Computed values

We ran PBE+D3(BJ) on an ultrathin sheet of WMoSe$_{4}$ (Pmma, #51) (4 layers) and found that its average electron effective mass is 0.73 mₑ.
When HfZrO4 (P-4m2) is calculated with DFT-LDA, the average electron effective mass is 0.79 mₑ.
When AlGa$_{2}$BN$_{4}$ (Amm2, #38) is calculated with DFT (PBE), the average electron effective mass is 0.26 mₑ.
We ran DFT (PBEsol) on K2AgAuO4 (P-1) (remark: doubtful: the gap is so narrow that the bands may be inverted) and found that its average electron effective mass is 0.72 mₑ.
We ran DFT-LDA on SrCa2AsBr3 (P4/mmm) and found that its average electron effective mass is 0.36 mₑ.
We ran revTPSS on Sc$_{2}$Sb$_{2}$Se$_{3}$Te$_{3}$ (Pm, #6) and found that its average electron effective mass is 0.45 mₑ.
We ran vdW-DF on Li$_{4}$Sc$_{2}$BiSbS$_{8}$ (P-1, #2) (remark: doubtful) and found that its average electron effective mass is 1.21 mₑ.
When an ultrathin sheet of antimony(III) sulfide (R-3m, #166) (1 layer) is calculated with DFT-LDA, the average electron effective mass is 0.15 mₑ.
We ran r²SCAN+D3(BJ)-ATM on SbI$_{3}$ClF$_{7}$ (P1, #1) and found that its average electron effective mass is 4.10 mₑ.
When CsKCd$_{2}$Cl$_{6}$ (Fm-3m, #225) is calculated with DFT (PBE), the average electron effective mass is 0.25 mₑ.
When an ultrathin sheet of In$_{2}$Ga$_{2}$Se$_{3}$S is calculated with DFT (PBEsol), the average electron effective mass is 0.19 mₑ.
We ran DFT-LDA on LiGaAsI (R3m, #160) and found that its average electron effective mass is 0.06 mₑ.
When an ultrathin sheet of Cu$_{2}$WP$_{2}$Cl$_{2}$ (Fmm2, #42) (1 layer) is calculated with PBE+D3(BJ), the average electron effective mass is 2.55 mₑ.
When W$_{2}$S$_{3}$Te (Pmn2$_{1}$, #31) is calculated with PBE+D3(BJ) (remark: doubtful), the average electron effective mass is 0.53 mₑ.
We ran PBE+D3(BJ) on CdI2-type magnesium iodide and found that its average electron effective mass is 0.46 mₑ.
When GaBP$_{2}$ (R3m, #160) is calculated with DFT-LDA (remark: doubtful: the gap is so narrow that the bands may be inverted), the average electron effective mass is 0.31 mₑ.